DFT results

## pristine molybdenum (110) substrate, surface Mo atom (bonded to 10 Mo, and to Cl of the adsorbate; level with the adsorbate-free surface's top heavy atom; one of 6 alike) beside reacted InCl3 (split into In (on Mo) and 3 × Cl (on Mo)), adsorption density 0.89 nm⁻²
PBEsol ΔSCF on r2SCAN+rVV10 geometries results
remark: its lab check passed, but had no case like this; other products may be lower
core-level Mo 3d5/2 binding energy (from the Fermi level, calibrated to one measured line): 227.72 eV
core-level Mo 3d5/2 binding-energy shift (relative to the substrate's own line): -0.18 eV

## a 6-atom Ti cluster on monolayer MoS2, unreacted with the surface
HSE06+D3(BJ)//r2SCAN+rVV10 results
remark: the same calculation in r2SCAN+rVV10 missed its lab check; rests on an intact structure that is metastable against reacting with the surface; the program warned about an electronic state
energy of the heaped or upright form less the flat-lying form: 0.06 eV